At the r²SCAN level, KBaCuSnSe4 (I222) shows a magnetic moment of 0.00 μ_B/atom.
According to r2SCAN+rVV10, LaSb2Se (P4/nmm) has a magnetic moment of 0.00 μ_B/atom.